According to rigid-ion Morse (force field), cubic Ca₃O₅Si (space group P-43m) has a G_H of 34.81 GPa, an E_VRH of 93.63 GPa, an elastic constant C11 of 126.3 GPa, an elastic constant C12 of 87.59 GPa, an elastic constant C44 of 51.58 GPa and an ω_max(Γ) of the simulation cell of 948.6 cm⁻¹. In experiments on Ca3O5Si (phase not stated), the Young's modulus is 135 GPa. According to HISS, RuNi2Zn3 (space group P4/mmm) has a volume per atom of 12.2 Å³ per atom.